Calculated properties

Calculations on ZrSi₃ (Cmcm) (non-spin-polarized) with DFT (r2SCAN) yield a density of 4.06 g/cm³, a cohesive energy of 5.23 eV/atom and a states at Fermi level of 0.26 per eV per atom. Calculations on the (10-11) surface of BaCd2P2 (P-3m1) with r2SCAN+rVV10 yield an ionization energy of 3.79 eV. Calculations on BiO(NO3) (Pcca) with r2SCAN+rVV10 yield a net magnetic moment of 0.00 μB/atom. Calculations on Si: the Si(001) surface with 3 Cl, 1 P and 1 Si added, structure 46c694 with PBEsol yield an energy from the start of -0.22 eV. Calculations on LuOBr (P4/nmm) with r2SCAN+rVV10 yield a net magnetic moment of 0.00 μB/atom. Calculations on SnNbS2 (P3m1) with DFT (r2SCAN) yield a largest atomic moment of 0.06 μB, a magnetisation of 0.00 T, a size of the spin polarisation at Fermi level of 8 % and a lead of parallel spins over the best other order of 1 meV per magnetic atom. With r2SCAN+rVV10, we obtain for NbRh (110) (P4/mmm) a surface energy of 2.95 J/m2. With DFT (r2SCAN), we obtain for Pb₇Ge₂Te₁₀ (0001) (R3̄m) a work function of 5.60 eV. With DFT-PBE, we obtain for KAuGe (0001) (P6₃/mmc) (different surface termination) a surface energy of 0.45 J/m2. Calculations on Rh₃Zn₂Ge (101̄2) (P3̄m1) with RPBE yield a barrier to splitting gaseous H2 in RPBE of 0.07 eV, a barrier to splitting adsorbed H2 in RPBE of 0.04 eV, a transition-state energy for splitting H2 in RPBE of -0.35 eV, an adsorption energy of whole H2 in RPBE of -0.40 eV and an energy of H2's fragments side by side in RPBE of -0.58 eV. With DFT (r2SCAN), we obtain for BaRhGe₃ (I4mm) a computed band gap of 0.00 eV. Calculations on CrB-type ThRh (010) with DFT-PBE yield a surface energy of 1.03 J/m2. With r2SCAN+rVV10, we obtain for La₂IrAu (Fm3̄m) (non-spin-polarized) a volume of 24.4 Å³/atom. With r2SCAN+rVV10, we obtain for RbTlO₂ (112̄0) (P6₃/mmc) a semilocal ionisation energy of 4.29 eV and a semilocal electron affinity of 2.95 eV. With DFT (r2SCAN), we obtain for PbBi2Zn2Ge4O14 (C2) a formation energy of -1.62 eV/atom. Calculations on CsRu₂P₂ (I4/mmm) with r2SCAN+rVV10 yield a volume of 22.4 Å³/atom. With vdW-DF3-opt2, we obtain for Bi(IO3)2Cl (P-1) a density of 4.80 g/cm³. Calculations on AcGaGe (P6̄m2) with DFT (r2SCAN) yield a net magnetic moment of 0.00 μB/atom. With r2SCAN+rVV10, we obtain for Ba₃P₄ (Fdd2) a density of 4.26 g/cm³, an energy above competing phases of -36 meV/atom and a cohesive energy of 4.17 eV/atom. Calculations on BAs doped to 10^19.4 cm⁻³ with beryllium, grown at 900 °C in 10^−3 bar of hydrogen with the anion chemical potential a fraction 0.5 of the way from the anion-poor to the anion-rich limit, and subsequently annealed at 575 °C with r2SCAN (remark: in holes, at the solubility limit) yield a log10 of the doping limit per cm³ of 19.52. With DFT (r2SCAN), we obtain for LaCoNi (Imma) a density of 8.61 g/cm³, an energy above competing phases of 88 meV/atom, a cohesive energy of 4.52 eV/atom and a states at Fermi level of 0.48 per eV per atom. With DFT (r2SCAN), we obtain for Ti₃N₂S (P4/nmm) a volume of 11.8 Å³/atom. With hybrid DFT (HSE06), we obtain for LuSnSbO₆ (Pna2₁) a computed band gap of 4.14 eV. With DFT (r2SCAN), we obtain for Hᵢ in Sm₃Y₂Pd₂Sb (I4̄2m) (remark: 4f moments left out) a binding energy of one added H atom of 1.09 eV, a volume that one added H atom takes up of 0.8 Å³ and a change of the cell's net moment with one H atom added of 0.00 μB.